| compound | symmetry | theory | result |
|---|---|---|---|
| CAs2O5 | P1 | r2SCAN+rVV10 | electric field gradient Vzz at C 2.42 ×10²¹ V/m²; quadrupole asymmetry parameter for carbon 0.95 |
| Rb2LiFeF6 | Fm-3m | r2SCAN+U | electric field gradient Vzz at Rb 0.00 ×10²¹ V/m²; electric field gradient Vzz at Li 0.00 ×10²¹ V/m²; electric field gradient Vzz at Fe 0.00 ×10²¹ V/m²; electric field gradient Vzz at F 7.33 ×10²¹ V/m²; quadrupole asymmetry parameter for fluorine 0.00 |